First-principles data

α-cristobalite SiO2(101) with 4.9 single silanols per nm², reaction O-Si(OEt)3* → O-SiH(OEt)2* + MeCH=O (β-hydride elimination; following O-H* + Si(OEt)4 → O-Si(OEt)3* + EtOH; the grafted Si is bonded to one O of the surface), 1.63 nm² cell by r2SCAN+rVV10 → Bader charge of the reacting Si atom at the transition state 3.26 e, Bader charge of the reacting C atom at the transition state 0.90 e, Bader charge of the reacting O atom at the transition state -1.33 e, Bader charge of the reacting H atom at the transition state -0.56 e